Within r2SCAN+rVV10, Sr2As [I4/mmm] is found to have a volume per atom of 32.3 A^3/atom. ZnBeS2 [P-4m2] was studied in DFT-r2SCAN (remark: signs depend on the cell's orientation), where its lattice contribution to the linear electro-optic coefficient r51 equals 0.05 pm/V and its lattice contribution to the linear electro-optic coefficient r13 equals -0.21 pm/V. OsSbS [P2_1/c] (T/K = 300) was studied in DFT-r2SCAN, where its median free path of the heat carriers equals 130 nm, its median velocity of the phonons responsible for heat conduction equals 2.9 km/s and its median phonon lifetime (heat-carrying modes) equals 42 ps. CuIn4AlSe8 [P-42m] (T/K = 300) was studied in r2SCAN+rVV10, where its grain-interior phonon thermal conductivity parallel to a at 100 nm grain size equals 2.0 W/m-K, its intragrain lattice thermal conductivity along b for a grain size of 100 nm equals 2.0 W/m-K and its lattice thermal conductivity along the c axis within a single 100 nm grain equals 1.4 W/m-K. Ba3TlBr [P21/m] was studied in r2SCAN+rVV10, where its average vibrational frequency of the barium atoms equals 65 cm^-1, its average vibrational frequency of the thallium atoms equals 53 cm^-1 and its average vibrational frequency of the bromine atoms equals 80 cm^-1. Within DFT-r2SCAN, Ba3MgNb2O9 [P-3m1] is found to have a vib. free energy (50 K) of 58 meV/atom, a vib. free energy (100 K) of 56 meV/atom, a vib. free energy (200 K) of 45 meV/atom, a vib. free energy (298 K) of 25 meV/atom, a vib. free energy (600 K) of -72 meV/atom and a vib. free energy (1000 K) of -257 meV/atom. SrCaAg2P2 [P-3m1] was studied in DFT-r2SCAN, where its one-dimensional rms displacement of Sr atoms at 0 K equals 0.044 Å, its one-dimensional rms displacement of Ca atoms at 0 K equals 0.054 Å, its one-dimensional rms displacement of Ag atoms at 0 K equals 0.044 Å and its one-dimensional rms displacement of P atoms at 0 K equals 0.055 Å. Within r2SCAN + spin-orbit coupling, electron carriers in Sr3GaN3 [P6_3/m] (remark: The undoped crystal's own electrons and holes change the coefficient by 10 μV/K or more up to 10¹⁸ per cm³ at 900 K, and the second set's often at heavier doping and lower temperature too. Those values hang on the gap, and on giving electrons and holes the same relaxation time. r2SCAN usually makes a gap too narrow. HSE06 gives these bands a gap of 1.43 eV) is found to have a max. power factor/τ (T = 300 K) of 2.1 ×10¹⁰ W/(m K² s), a max. power factor/τ (T = 600 K) of 5.7 ×10¹⁰ W/(m K² s) and a max. power factor/τ (T = 900 K) of 10 ×10¹⁰ W/(m K² s). orthorhombic holmium manganite was studied in r2SCAN+U, where its r.m.s. amplitude of vibration of holmium parallel to the a axis at 298 K equals 0.062 Å, its square root of the b-axis mean-square displacement of Ho at 298 K equals 0.069 Å, its root-mean-square displacement of holmium along the c axis at 298 K equals 0.068 Å, its r.m.s. amplitude of vibration of manganese parallel to the a axis at 298 K equals 0.068 Å, its square root of the b-axis mean-square displacement of Mn at 298 K equals 0.059 Å and its root-mean-square displacement of manganese along the c axis at 298 K equals 0.059 Å. Positive charge carriers (holes) in Ba2Bi2O2S3 [C2/m] was studied in HSE06 + spin-orbit coupling, where its S (900 K, doping 1e+18 cm⁻³) equals 673 uV/K, its S (900 K, doping 1e+19 cm⁻³) equals 475 uV/K, its S (900 K, doping 1e+20 cm⁻³) equals 283 uV/K and its S (900 K, doping 1e+21 cm⁻³) equals 113 uV/K. BaRuOF4 [Pbcm] was studied in DFT-r2SCAN (remark: without LO-TO splitting), where its highest phonon wavenumber at q = 0 (without LO–TO splitting) equals 742 cm^-1. LiGaW2O8 [P2/c] was studied in DFT-r2SCAN, where its Fröhlich coupling constant α for electrons equals 5.40, its electron polaron stabilization energy equals 435 meV and its mean longitudinal optical phonon energy equals 75 meV. SrFe(PO4)F2 [P2_1/c] was studied in DFT-HSE06, where its optical dielectric constant equals 2.97, its optical refractive index equals 1.72, its optical birefringence equals 0.112, its sub-bandgap reflectance equals 0.071 and its electronic polarizability equals 10.4 Å³ per formula unit. Within r2SCAN+U, Ni2NbBO6 [Pnma] (T/K = 300) is found to have a median free path of the heat carriers of 76 nm, a median velocity of the phonons responsible for heat conduction of 3.7 km/s and a median phonon lifetime (heat-carrying modes) of 17 ps. Sc3GaO6 [R-3] was studied in DFT-r2SCAN, where its constant-volume specific heat (Cv, 298 K) equals 0.624 J g⁻¹ K⁻¹. Within r2SCAN+U and HSE06, Ba2FeF6 [Cmce] is found to have a highest infrared-active longitudinal optical mode frequency of 528 cm^-1.